Relaxed structures from a DFT study of a regular Al-O bond near the interface of Al2O3 on 4H-SiC(0001)

They can include metastable forms and reference structures, such as a clean host or a free molecule. Learned potentials proposed many of the starting structures, and made any amorphous part.

A reaction's end (Al50C75H6O82Si75), relaxed in HSE06:
288
Lattice="11.0974 0 0 -0.4268 11.0892 0 0.2194 0.2714 24.2736" pbc="T T T"
C 8.164 0.793 0.131
C 10.309 3.075 0.221
C 7.299 3.744 0.227
C 4.267 4.435 0.188
C 6.468 6.655 0.237
C 0.421 8.208 0.208
C 8.663 8.912 0.245
C 5.568 9.625 0.189
C 0.043 0.084 0.295
C 5.158 1.513 0.327
C 3.407 7.51 0.283
C 2.574 10.475 0.291
C 2.204 2.332 0.369
C 1.271 5.229 0.365
C 9.441 5.975 0.434
Si 6.469 0.261 0.809
Si 8.589 2.515 0.798
Si 4.72 6.187 0.771
Si 6.878 8.399 0.795
Si 0.445 1.834 0.88
Si 5.591 3.265 0.852
Si 7.712 5.445 0.912
Si 1.681 7.009 0.869
Si 3.903 9.203 0.91
Si 0.858 9.893 0.894
Si 8.984 10.675 0.86
Si 3.473 1.067 0.995
Si 2.618 4.049 1.002
Si 9.895 7.698 0.984
Si 10.686 4.734 1.053
C 6.446 0.287 2.729
C 8.578 2.512 2.731
C 4.711 6.216 2.71
C 6.883 8.43 2.717
C 3.45 1.049 2.837
C 0.469 1.794 2.778
C 5.579 3.259 2.757
C 2.592 4.015 2.849
C 7.708 5.462 2.796
C 1.723 6.956 2.777
C 9.857 7.698 2.842
C 3.867 9.194 2.784
C 0.891 9.915 2.785
C 9 10.657 2.759
C 10.694 4.731 2.886
Si 1.731 0.548 3.421
Si 9.846 1.292 3.393
Si 6.869 2.017 3.367
Si 3.887 2.78 3.437
Si 8.972 4.223 3.433
Si 5.992 4.986 3.389
Si 3.019 5.749 3.414
Si 8.136 7.194 3.406
Si 5.161 7.937 3.357
Si 2.162 8.679 3.412
Si 10.274 9.43 3.419
Si 7.292 10.152 3.377
Si 4.321 10.9 3.415
Si 0.885 3.5 3.462
Si 0.033 6.468 3.46
C 1.729 0.542 5.31
C 9.842 1.287 5.295
C 6.854 2.015 5.277
C 3.87 2.765 5.319
C 0.88 3.496 5.339
C 8.978 4.23 5.32
C 5.99 4.981 5.287
C 3.012 5.727 5.308
C 0.025 6.457 5.337
C 8.129 7.194 5.299
C 5.148 7.932 5.268
C 2.159 8.671 5.305
C 10.269 9.423 5.308
C 7.282 10.148 5.278
C 4.299 10.893 5.302
Si 6.432 0.289 5.914
Si 3.44 1.034 5.925
Si 0.45 1.769 5.939
Si 8.551 2.506 5.925
Si 5.581 3.253 5.916
Si 2.588 3.998 5.94
Si 10.687 4.729 5.948
Si 7.697 5.468 5.921
Si 4.718 6.212 5.918
Si 1.731 6.948 5.941
Si 9.834 7.695 5.926
Si 6.849 8.427 5.907
Si 3.871 9.163 5.916
Si 0.88 9.902 5.928
Si 8.983 10.65 5.915
C 6.418 0.278 7.802
C 3.434 1.028 7.807
C 0.449 1.764 7.824
C 8.542 2.503 7.814
C 5.576 3.248 7.8
C 2.58 3.988 7.827
C 10.68 4.726 7.835
C 7.697 5.466 7.806
C 4.71 6.203 7.807
C 1.721 6.932 7.825
C 9.828 7.693 7.809
C 6.84 8.421 7.794
C 3.86 9.158 7.809
C 0.878 9.889 7.812
C 8.977 10.647 7.802
Si 8.112 0.777 8.439
Si 5.146 1.522 8.426
Si 10.25 2.99 8.441
Si 4.294 4.469 8.442
Si 9.395 5.973 8.447
Si 6.418 6.695 8.429
Si 3.426 7.433 8.438
Si 0.442 8.163 8.443
Si 8.539 8.924 8.425
Si 5.566 9.64 8.449
Si 2.581 10.395 8.444
Si 10.695 11.117 8.43
Si 2.164 2.259 8.451
Si 7.27 3.748 8.451
Si 1.294 5.207 8.47
C 8.092 0.769 10.336
C 5.144 1.52 10.295
C 10.235 2.978 10.322
C 4.289 4.45 10.338
C 9.386 5.996 10.337
C 6.409 6.686 10.307
C 3.404 7.422 10.325
C 0.443 8.147 10.342
C 8.527 8.934 10.311
C 2.579 10.396 10.342
C 10.7 11.099 10.312
C 2.171 2.255 10.361
C 7.268 3.755 10.358
C 1.28 5.185 10.382
C 5.558 9.617 10.358
Si 0.444 1.747 10.891
Si 8.521 2.492 10.911
Si 4.701 6.191 10.891
Si 9.82 7.73 10.905
Si 3.838 9.134 10.941
Si 8.974 10.656 10.905
Si 6.376 0.264 10.961
Si 3.463 1.03 10.954
Si 5.574 3.222 10.975
Si 2.587 3.978 10.97
Si 10.63 4.72 10.954
Si 7.689 5.489 10.986
Si 1.713 6.902 10.972
Si 6.841 8.382 10.973
Si 0.881 9.866 10.953
H 0.463 1.698 12.363
H 4.674 6.178 12.372
O 10.438 4.723 12.529
O 9.072 10.751 12.542
O 6.178 0.257 12.582
O 3.615 1.072 12.624
O 8.439 2.444 12.575
O 5.557 3.104 12.635
O 2.725 3.981 12.642
O 7.688 5.567 12.623
O 1.788 6.882 12.628
O 9.671 8.055 12.605
O 6.989 8.187 12.599
O 3.735 9.198 12.587
O 0.876 9.663 12.588
H 8.683 8.108 12.729
Al 4.261 10.758 13.46
Al 9.581 1.098 13.712
Al 3.848 2.72 13.691
Al 9.355 4.046 13.72
Al 6.941 6.789 13.7
Al 1.936 8.488 13.671
Al 6.866 2.333 13.823
Al 10.106 9.549 13.78
Al 2.569 5.358 13.957
O 10.375 2.624 14.114
H 4.645 6.896 14.341
O 10.567 11.212 14.356
O 5.469 6.44 14.517
O 7.969 0.985 14.552
O 7.747 3.766 14.628
O 2.725 10.169 14.569
O 2.131 1.821 14.716
O 5.159 1.811 14.663
O 2.861 7.08 14.715
O 3.864 4.258 14.766
O 0.376 8.75 14.783
O 8.462 9.393 14.761
Al 1.179 11.179 14.847
O 5.282 10.173 14.94
Al 0.737 2.861 15.041
O 1.262 4.593 14.962
O 9.814 5.087 15.137
O 7.878 6.829 15.243
Al 7.072 10.515 15.187
Al 8.041 5.108 15.828
Al 0.168 5.503 16.034
Al 3.928 9.603 16.014
Al 8.187 8.366 16.256
Al 4.996 1.422 16.369
Al 4.553 4.456 16.379
Al 2.868 7.189 16.492
O 11.041 2.426 16.616
O 1.009 6.915 16.643
Al 0.415 8.644 16.625
O 0.683 10.812 16.584
O 6.355 4.458 16.799
O 2.336 8.93 16.773
O 4.534 8.029 16.868
O 7.275 9.932 16.875
O 3.64 11.115 16.949
O 6.524 1.508 17.1
O 4.153 2.834 17.143
O 9.739 8.489 17.128
O 3.317 5.567 17.255
O 9.009 5.117 17.389
Al 0.335 1.042 17.648
O 0.448 4.713 17.675
O 7.314 7.416 17.711
Al 6.952 3.026 17.784
Al 10.15 3.59 17.784
Al 2.051 10.516 17.762
O 8.642 2.739 18.243
Al 5.666 7.823 18.219
O 2.004 1.145 18.356
Al 1.978 5.193 18.434
Al 8.673 6.515 18.406
O 9.731 11.222 18.532
Al 3.4 2.193 18.591
O 0.594 9.094 18.579
Al 7.087 10.406 18.596
Al 9.902 9.171 18.949
O 5.564 9.507 18.929
O 10.829 2.499 19.161
O 2.478 3.599 19.253
O 2.739 9.994 19.277
Al 9.214 1.451 19.418
O 6.199 3.522 19.416
O 4.656 1.204 19.506
O 5.373 6.51 19.546
O 9.818 7.326 19.45
O 7.427 0.855 19.599
O 8.181 9.397 19.561
O 1.726 6.458 19.687
Al 4.323 10.484 19.691
O 8.15 5.562 19.803
Al 1.784 8.479 19.816
Al 6.491 5.175 19.983
Al 1.117 2.848 20.14
Al 6.003 2.06 20.445
O 3.354 8.16 20.643
Al 9.439 6.351 20.945
O 10.198 9.737 20.952
O 1.578 1.369 21.069
Al 4.416 6.927 21.076
O 9.67 1.204 21.213
O 0.68 4.19 21.18
Al 1.511 5.836 21.426
Al 8.501 9.232 21.362
Al 11.199 0.277 21.5
O 1.356 9.176 21.506
O 4.49 10.351 21.46
O 4.459 2.571 21.629
O 3.429 5.491 21.62
O -0.056 6.883 21.738
O 8.263 7.451 21.707
O 7.243 2.371 21.813
O 6.458 5.186 21.814
O 5.71 7.911 21.886
O 9.258 4.737 22.034
O 7.268 10.395 21.972
Al 3.051 1.447 22.144
Al 3.013 9.344 22.066
Al 8.289 0.969 22.381
Al 7.669 3.991 22.535
Al -0.016 8.574 22.521
Al 5.753 9.633 22.494
Al 3.955 4.077 22.623
Al 6.883 6.825 22.583
Al 10.844 4.218 22.733
O 3.488 8.048 23.148
O 9.349 9.163 23.122
O 2.761 10.969 23.073
O 0.375 0.322 23.159
O 2.623 2.817 23.192
O 1.219 5.264 23.224
H 5.356 1.784 23.507
H 9.71 6.289 23.62
